Compound  Space group  Case  Functional  Energy of disordered spins above the order [meV per spin]  Share of their size that disordered spins keep [%]  Change of pressure as the spins disorder [GPa]
Co2Pd2Pt  I4/mmm  transition: Curie  r2SCAN  131  98  2.8